Q: What does HSE give for the N–Mg complex (N_C–Mg_C) in diamond (carbon) (charge 0, spin 1/2, about Cs symmetry, nucleus: C with 3 C at 1.48 to 1.49 Å and 1 Mg at 1.84 Å, 3.0 Å from the atom with the most spin, mean of 2 alike)?
A: The smallest-magnitude principal component of the carbon-13 HFC tensor is 5.32 MHz, the A(¹³C) principal value (second largest in magnitude) is 5.50 MHz, the largest-magnitude principal value of the ¹³C hyperfine tensor is 35.0 MHz and the core-polarization contribution to the ¹³C isotropic hyperfine coupling constant is -11.0 MHz.

Q: What does HSE give for a Be substitutional on C in 4H-silicon carbide (space group #186) (4H polytype, charge +1, spin 3/2, on the quasi-cubic site of C, about C3v symmetry, nucleus: C with 4 Si at 1.87 to 1.89 Å, 3.12 Å from the atom with the most spin, mean of 6 alike) (remark: this charge is never the stable one)?
A: The smallest-magnitude principal component of the carbon-13 HFC tensor is 2.99 MHz, the A(¹³C) principal value (second largest in magnitude) is 3.58 MHz, the largest-magnitude principal value of the ¹³C hyperfine tensor is 10.5 MHz and the core-polarization contribution to the ¹³C isotropic hyperfine coupling constant is -2.64 MHz.